{"compound": "bare C54-TiSi2(001)", "system": "reaction Hf(NMe2)4 → Hf(NMe2)3* + NMe2* (Hf(NMe2)4 = tetrakis(dimethylamido)hafnium) at a full inhibitor layer of butylphosphonic acid (bound by BuPO3H2 → PC4H10O3* + H*; 3.8 per nm²), 1.57 nm² cell, gas at 10 Pa", "method": "transition-state theory on rev-vdW-DF2//r²SCAN+rVV10", "remark": "not checked against measurements; from a constrained structure, not a true saddle; the slab has a lower form; the top may be a constrained point on the way into the layer; with estimated vibrations", "log10 of the rate constant of the reaction from the adsorbed state in s⁻¹ (250 °C)": -13.7}
{"compound": "clean Si(001)-2×1", "system": "reaction As4(g) → As4* (adsorption of a growth species), 2.36 nm² cell", "method": "HSE06-D3(BJ)//r²SCAN+rVV10", "remark": "not checked against measurements", "adsorption energy (negative if bound) [eV]": -1.66}
{"compound": "the gas-phase dissociative ionization e⁻ + YOF → YO + F⁺ + 2 e⁻", "method": "ωB97M-V//ωB97X-D3(BJ)", "remark": "not checked against measurements", "thermochemical threshold energy at 0 K [eV]": 23.43}
{"compound": "bare (110) face of tungsten", "system": "reaction Hf(NMe2)4 → C8H23HfN4* + H* (by C-H scission; Hf(NMe2)4 = tetrakis(dimethylamido)hafnium) at a full inhibitor layer of trichloro(propyl)silane (bound by Si(nPr)Cl3 → SiC3H7* + 3 Cl*; 1.3 per nm²), less one molecule per cell,, 1.48 nm² cell, gas at 10 Pa", "method": "transition-state theory on rev-vdW-DF2//r²SCAN+rVV10", "remark": "not checked against measurements; the inhibitors move aside, over an unknown barrier; with estimated vibrations", "Arrhenius activation energy of the reaction from the adsorbed state (250 °C) [eV]": 0.36, "log10 of the rate constant of the reaction from the adsorbed state in s⁻¹ (250 °C)": 9.7, "log10 of the reverse rate constant in s⁻¹ (250 °C)": 4.3, "log10 of the reaction probability per collision (250 °C)": 0.0}
{"compound": "cubic BP", "method": "PBEsol", "distance from B to P (the 4 nearest P) [Å]": 1.96, "stretching force constant between B and P (the 4 nearest P) [eV/Å²]": 9.5}
{"compound": "tBuCOOH adsorbed on dried amorphous SiO2, with strained, exposed Si and 1.4 free OH per nm²", "system": "coverage 0.69 per nm², reacted: split into C5H9O2 (on Si) and H (on O), 1 O-H bond opened", "method": "RPBE-D3//r²SCAN+rVV10", "remark": "the same calculation in r2SCAN+rVV10 missed its lab check; one small patch, and a learned potential made the glass; the surface is metastable, as it has a lower form; other products may be lower", "reactive adsorption energy from the gas (negative if exothermic) [eV]": -2.66}
{"compound": "Ru at an Ni site in a-Ni55W45", "system": "mean over sites", "method": "RPBE on r²SCAN geometries", "remark": "not checked against measurements; a learned potential made the glass; sites were chosen for an easy hop of the host's atom", "binding energy to a neighbouring Ni vacancy (positive if they attract) [eV]": -0.01}
{"compound": "amorphous In-Zn oxide (In:Zn = 1:3)", "system": "O atom (bonded to 4 Zn; 2.91 Å from the defect) at an O vacancy holding two H (charge +2; as one H on metal and a hydroxyl; the missing O was bonded to 3 In and 1 Zn; nearest metals Zn at 2.1 Å, In at 2.1 Å, In at 2.2 Å, In at 2.7 Å and Zn at 2.8 Å)", "method": "LAK on r²SCAN geometries", "remark": "such values missed their lab check; a learned potential made the glass; the sign means little, as η is near 1", "quadrupole coupling C_Q of ¹⁷O [MHz]": -2.34}
{"compound": "Pt(111) with a terrace Cl coverage of 0.9 nm⁻²", "system": "etch step *Pt + *Cl → PtCl(g) (the Pt is an adatom, and takes Cl from the terrace), 1.07 nm² cell", "method": "transition-state theory on rev-vdW-DF2//r²SCAN+rVV10", "remark": "not checked against measurements; its electronic state is in doubt; the products lie above the transition state; the saddle may be that of another motion", "log10 of the rate constant of crossing the barrier in s⁻¹ (25 °C)": 10.8, "log10 of the rate constant of crossing the barrier in s⁻¹ (250 °C)": 11.8, "log10 of the rate constant of crossing the barrier in s⁻¹ (600 °C)": 12.3}
{"compound": "CuAl2", "space_group": "I4/mcm", "system": "Co incorporated on the Cu sublattice", "method": "RPBE", "remark": "not checked against measurements", "formation energy relative to that of Co's most stable site (extreme Cu-rich limit, where a native defect costs no energy) [eV]": 0.00, "formation energy relative to that of Co's most stable site (extreme Al-rich limit, where a native defect costs no energy) [eV]": 0.00, "formation energy relative to that of Co's most stable site (chemical potentials midway between their two extremes) [eV]": 0.00}
{"compound": "gaseous CHF2CHF", "system": "name: 1,2,2-trifluoroethyl radical", "method": "B2GP-PLYP-D3(BJ)//ωB97X-D3(BJ)", "remark": "not checked against measurements", "vertical ionization energy [eV]": 9.94, "vertical electron affinity [eV]": 0.31, "adiabatic electron affinity (the anion is in loosely held pieces) [eV]": 1.88, "anion vertical detachment energy (the anion is in loosely held pieces) [eV]": 4.61}
{"compound": "sapphire (Al2O3)", "system": "Al self-interstitial, charge +3, atom: Al with 6 O at 1.85 Å and 2 Al at 2.31 Å, part of the defect", "method": "HSE06 ΔSCF on r²SCAN geometries", "remark": "such values missed their lab check, which had only other elements", "core-level Al 2p binding-energy shift (relative to the perfect crystal) [eV]": 1.38}